Relaxed structures from a DFT study of these cases:
- Ir in place of one Si atom in the top plane of the Ni/Si-terminated NiSi(010) surface; axes b < a < c
- Ir in place of one Si atom 1.6 Å below the Ni/Si-terminated NiSi(010) surface; axes b < a < c
- Ir in place of one Si atom 3.3 Å below the Ni/Si-terminated NiSi(010) surface; axes b < a < c
- Ir in place of one Si atom 5.0 Å below the Ni/Si-terminated NiSi(010) surface; axes b < a < c

They can include metastable forms, forms that only their symmetry keeps from distorting, and reference structures, such as a clean host or a free molecule. Many lattices were held, and may come from another functional. Learned potentials proposed many of the starting structures, and made any amorphous part.

A slab (1 Ir, 28 Ni and 27 Si atoms), relaxed in rev-vdW-DF2 with the first 16 atoms held:
56
Lattice="7.6088 0 0 -0.6272 7.5829 0 0 0 23.6" pbc="T T F"
Ni 6.301 1.15 5.5
Ni 0.941 2.583 5.5
Si 3.208 2.787 5.5
Si 6.317 3.427 5.5
Ni 2.183 4.942 5.5
Ni 4.431 6.374 5.5
Si 6.699 6.578 5.5
Si 2.199 7.218 5.5
Si 4.782 0.365 7.181
Si 0.283 1.005 7.181
Ni 2.55 1.209 7.181
Ni 4.799 2.641 7.181
Si 0.664 4.156 7.181
Si 3.774 4.796 7.181
Ni 6.041 5 7.181
Ni 0.681 6.433 7.181
Si 3.203 2.791 8.84
Si 6.319 3.403 8.829
Si 6.691 6.581 8.839
Si 2.202 7.205 8.843
Ni 6.289 1.136 8.856
Ni 0.932 2.57 8.865
Ni 2.172 4.931 8.892
Ni 4.425 6.363 8.861
Si 4.787 0.371 10.528
Si 0.263 0.989 10.528
Ni 2.553 1.218 10.506
Ni 4.805 2.646 10.531
Si 0.632 4.134 10.534
Si 3.805 4.776 10.516
Ni 6.051 4.985 10.506
Ni 0.669 6.436 10.538
Ni 2.209 4.926 12.109
Ni 6.282 1.136 12.24
Ni 0.917 2.524 12.168
Si 3.194 2.796 12.218
Ni 4.409 6.379 12.208
Si 6.64 6.584 12.165
Si 2.269 7.249 12.155
Si 6.273 3.425 12.256
Ni 0.774 6.397 13.577
Si 0.637 4.135 13.717
Ni 2.525 1.191 13.869
Ni 4.746 2.692 13.886
Si 3.749 4.859 13.941
Ni 6.063 5.046 13.898
Si 4.758 0.397 13.952
Si 0.235 0.826 13.982
Ni 0.84 2.561 15.373
Ni 1.933 4.898 15.438
Ni 6.257 1.097 15.488
Si 3.097 2.903 15.458
Ni 4.279 6.43 15.513
Si 1.979 7.152 15.573
Ir -0.392 6.66 15.797
Si 7.056 4.307 15.934

A slab (1 Ir, 28 Ni and 27 Si atoms), relaxed in rev-vdW-DF2 with the first 16 atoms held:
56
Lattice="7.6088 0 0 -0.6272 7.5829 0 0 0 23.6" pbc="T T F"
Ni 6.301 1.15 5.5
Ni 0.941 2.583 5.5
Si 3.208 2.787 5.5
Si 6.317 3.427 5.5
Ni 2.183 4.942 5.5
Ni 4.431 6.374 5.5
Si 6.699 6.578 5.5
Si 2.199 7.218 5.5
Si 4.782 0.365 7.181
Si 0.283 1.005 7.181
Ni 2.55 1.209 7.181
Ni 4.799 2.641 7.181
Si 0.664 4.156 7.181
Si 3.774 4.796 7.181
Ni 6.041 5 7.181
Ni 0.681 6.433 7.181
Si 3.188 2.766 8.836
Si 6.321 3.411 8.833
Ni 6.297 1.142 8.867
Ni 0.928 2.568 8.87
Ni 2.163 4.931 8.855
Ni 4.426 6.37 8.891
Si 6.704 6.585 8.854
Si 2.189 7.219 8.851
Si 4.744 0.399 10.502
Si 0.291 1.011 10.547
Ni 4.784 2.643 10.53
Si 0.633 4.163 10.516
Si 3.757 4.711 10.466
Ni 6.057 4.974 10.498
Ni 0.704 6.465 10.542
Ni 2.554 1.224 10.567
Ni 4.422 6.283 11.937
Ni 2.149 4.956 12.119
Ni 6.29 1.136 12.172
Ni 0.921 2.618 12.213
Si 6.28 3.395 12.214
Si 6.699 6.648 12.174
Si 3.21 2.759 12.296
Si 2.299 7.267 12.336
Ni 5.99 5.102 13.678
Si 0.587 4.269 13.824
Si 3.694 4.947 13.765
Si 0.243 1.058 13.917
Ni 4.822 2.537 13.933
Ni 0.614 6.531 13.942
Ni 2.547 1.243 14.016
Ir 4.438 7.371 14.208
Ni 0.902 2.698 15.372
Ni 2.06 4.938 15.415
Si 2.473 7.087 15.358
Si 3.192 2.998 15.516
Si 6.334 6.623 15.52
Ni 6.389 1.335 15.571
Si 6.405 3.573 15.597
Ni 4.645 4.932 15.8

A slab (1 Ir, 28 Ni and 27 Si atoms), relaxed in rev-vdW-DF2 with the first 16 atoms held:
56
Lattice="7.6088 0 0 -0.6272 7.5829 0 0 0 23.6" pbc="T T F"
Ni 6.301 1.15 5.5
Ni 0.941 2.583 5.5
Si 3.208 2.787 5.5
Si 6.317 3.427 5.5
Ni 2.183 4.942 5.5
Ni 4.431 6.374 5.5
Si 6.699 6.578 5.5
Si 2.199 7.218 5.5
Si 4.782 0.365 7.181
Si 0.283 1.005 7.181
Ni 2.55 1.209 7.181
Ni 4.799 2.641 7.181
Si 0.664 4.156 7.181
Si 3.774 4.796 7.181
Ni 6.041 5 7.181
Ni 0.681 6.433 7.181
Si 3.182 2.779 8.825
Si 6.324 3.413 8.829
Si 2.196 7.209 8.845
Ni 6.296 1.137 8.875
Ni 0.924 2.569 8.866
Ni 2.167 4.933 8.861
Ni 4.427 6.367 8.884
Si 6.706 6.582 8.856
Si 4.749 0.372 10.532
Si 0.297 1.001 10.539
Ni 2.552 1.21 10.534
Ni 4.784 2.638 10.491
Si 0.643 4.176 10.512
Si 3.765 4.736 10.493
Ni 6.054 4.988 10.501
Ni 0.702 6.466 10.558
Ni 4.408 6.286 12.032
Ni 6.303 1.143 12.144
Ni 2.149 4.954 12.144
Ni 0.924 2.614 12.198
Si 3.181 2.722 12.219
Si 6.307 3.406 12.172
Si 6.676 6.649 12.199
Si 2.293 7.27 12.327
Ni 6.017 5.075 13.714
Si 0.594 4.239 13.843
Si 3.73 4.849 13.761
Si 0.243 1.073 13.913
Ni 0.618 6.51 13.932
Ni 2.533 1.179 14.048
Ir 4.813 2.586 13.962
Ni 4.442 7.52 14.129
Si 2.624 7.034 15.306
Ni 0.848 2.71 15.44
Ni 2.08 4.931 15.401
Si 6.337 6.724 15.423
Ni 6.381 1.332 15.56
Si 3.126 2.983 15.602
Si 6.337 3.661 15.68
Ni 4.613 5.275 15.787

A slab (1 Ir, 28 Ni and 27 Si atoms), relaxed in rev-vdW-DF2 with the first 16 atoms held:
56
Lattice="7.6088 0 0 -0.6272 7.5829 0 0 0 23.6" pbc="T T F"
Ni 6.301 1.15 5.5
Ni 0.941 2.583 5.5
Si 3.208 2.787 5.5
Si 6.317 3.427 5.5
Ni 2.183 4.942 5.5
Ni 4.431 6.374 5.5
Si 6.699 6.578 5.5
Si 2.199 7.218 5.5
Si 4.782 0.365 7.181
Si 0.283 1.005 7.181
Ni 2.55 1.209 7.181
Ni 4.799 2.641 7.181
Si 0.664 4.156 7.181
Si 3.774 4.796 7.181
Ni 6.041 5 7.181
Ni 0.681 6.433 7.181
Ni 6.298 1.128 8.839
Si 3.173 2.805 8.816
Si 6.372 3.428 8.793
Si 6.66 6.59 8.82
Ni 0.931 2.585 8.864
Ni 2.169 4.933 8.905
Ni 4.391 6.34 8.894
Si 2.188 7.207 8.851
Ni 4.88 2.655 10.307
Si 4.695 0.377 10.515
Si 0.272 1.027 10.525
Ni 2.538 1.227 10.5
Ni 6.033 5.01 10.489
Ni 0.628 6.452 10.51
Si 0.656 4.146 10.58
Si 3.758 4.666 10.649
Ni 6.184 1.188 12.103
Si 6.61 6.638 12.145
Ni 0.986 2.534 12.191
Si 6.127 3.445 12.195
Ni 2.14 4.995 12.203
Si 2.102 7.304 12.24
Ni 4.333 6.45 12.256
Ir 3.7 2.554 12.566
Si 0.523 4.155 13.699
Si 3.848 4.638 13.73
Ni 6.064 5.116 13.787
Si 4.676 0.697 13.938
Si 0.048 0.992 13.896
Ni 0.535 6.444 13.854
Ni 2.273 1.05 14.046
Ni 5.43 2.862 14.539
Ni 4.31 6.37 15.129
Si 3.196 2.747 15.227
Ni 2.106 4.798 15.207
Ni 0.804 2.618 15.327
Si 2.199 7.019 15.43
Ni 6.295 0.907 15.633
Si 6.589 6.45 15.671
Si 6.796 4.055 15.937

A slab (1 Ir, 28 Ni and 27 Si atoms), relaxed in rev-vdW-DF2 with the first 16 atoms held:
56
Lattice="7.6088 0 0 -0.6272 7.5829 0 0 0 23.6" pbc="T T F"
Ni 6.301 1.15 5.5
Ni 0.941 2.583 5.5
Si 3.208 2.787 5.5
Si 6.317 3.427 5.5
Ni 2.183 4.942 5.5
Ni 4.431 6.374 5.5
Si 6.699 6.578 5.5
Si 2.199 7.218 5.5
Si 4.782 0.365 7.181
Si 0.283 1.005 7.181
Ni 2.55 1.209 7.181
Ni 4.799 2.641 7.181
Si 0.664 4.156 7.181
Si 3.774 4.796 7.181
Ni 6.041 5 7.181
Ni 0.681 6.433 7.181
Ni 0.954 2.466 8.695
Si 3.184 2.838 8.838
Ni 2.176 4.986 8.81
Ni 6.265 1.168 8.872
Ni 4.398 6.41 8.9
Si 6.679 6.598 8.875
Si 2.171 7.255 8.87
Si 6.422 3.466 8.956
Si 4.747 0.432 10.548
Ni 2.5 1.301 10.546
Ni 5.941 5.063 10.546
Ni 0.674 6.461 10.542
Si 0.234 1.126 10.57
Ni 4.742 2.699 10.574
Si 3.649 4.816 10.559
Ir 0.677 3.853 10.68
Si 6.401 3.416 12.149
Ni 4.403 6.429 12.186
Si 6.69 6.601 12.201
Ni 6.255 1.119 12.265
Si 3.104 2.854 12.265
Ni 2.22 5.075 12.327
Si 2.159 7.321 12.256
Ni 0.936 2.29 12.558
Ni 4.795 2.658 13.843
Si 0.665 4.19 13.843
Ni 6.056 4.998 13.849
Si 3.821 4.846 13.912
Ni 0.646 6.436 13.943
Si 4.783 0.353 13.953
Si 0.217 0.863 14.085
Ni 2.573 1.137 14.052
Ni 0.917 2.584 15.368
Ni 2.162 4.9 15.431
Si 3.183 2.871 15.482
Si 6.386 3.381 15.465
Ni 4.422 6.326 15.527
Ni 6.207 1.101 15.559
Si 2.303 7.133 15.609
Si 6.66 6.552 15.656
